{"formula": "diamond cubic silicon", "sg": "Fd-3m", "case": "Ge_{Si}-Au_{Si}, total magnetic moment 3 μB for q = 0 and 2 μB for q = -1, metastable configuration at q = -1", "xc": "hybrid DFT (HSE06)", "remark": "the spin is unsure; the pair isn't bound at some charges; such barriers missed their lab check, and real ones can be far lower", "Marcus barrier height for electron trapping at the defect with charge 0 [eV]": 0.09, "Marcus barrier height for hole trapping at the defect with charge -1 [eV]": 0.59}
{"formula": "HZO", "sg": "Pc", "case": "point defect Au_{Hf}, net magnetization 0 μB (q = +1), 1 μB (q = 0)", "xc": "DFT (r2SCAN)", "remark": "such barriers missed their lab check, and real ones can be far lower", "Marcus barrier height for electron trapping at the defect with charge +1 [eV]": 1.39}
{"formula": "rock-salt magnesium oxide", "case": "point defect C_{O}, net magnetization 0 μB (q = +4), 1 μB (q = +3)", "xc": "hybrid DFT (HSE06)", "remark": "it has rearranged away from the named sites; one charge is never the lowest (negative U); an unsure charge correction; the carrier changes its orbital on the way; such barriers missed their lab check, and real ones can be far lower", "Marcus barrier height for electron trapping at the defect with charge +4 [eV]": 0.34, "classical barrier for hole capture at charge state +3 (configuration-coordinate diagram) [eV]": 0.00, "Marcus barrier height for hole trapping at the defect with charge +3 [eV]": 0.01}
{"formula": "m-hafnia", "case": "N_{i}-Ti_{Hf}, total magnetic moment 0 μB for q = +3 and 1 μB for q = +2, metastable configuration at q = +3", "xc": "HISS", "remark": "such barriers missed their lab check, and real ones can be far lower", "Marcus barrier height for electron trapping at the defect with charge +3 [eV]": 1.86}
{"formula": "θ-aluminum oxide", "case": "point defect H_{i}, net magnetization 1 μB (q = 0), 0 μB (q = -1)", "xc": "hybrid DFT (HSE06)", "remark": "one charge is never the lowest (negative U); such barriers missed their lab check, and real ones can be far lower", "Marcus barrier height for electron trapping at the defect with charge 0 [eV]": 0.08, "classical barrier for hole capture at charge state -1 (configuration-coordinate diagram) [eV]": 0.26, "Marcus barrier height for hole trapping at the defect with charge -1 [eV]": 0.07}